{"formula": "AlNbO4 (aluminum niobium oxide)", "sg": "Pnc2", "case": "(010) facet, 4.6 Å thick film", "xc": "LDA", "remark": "doubtful: it includes the strain energy of another functional's geometry", "specific surface energy [J/m2]": 1.7}
{"formula": "Pt-Ni-Al compound PtNiAl2", "sg": "I4/mmm", "case": "(100) facet, 4.1 Å thick film", "xc": "r2SCAN", "average nearest-neighbor distance [Å]": 2.485, "slab thickness d between the centres of the outermost atoms [Å]": 2.149, "shortest nearest-neighbor distance [Å]": 2.437}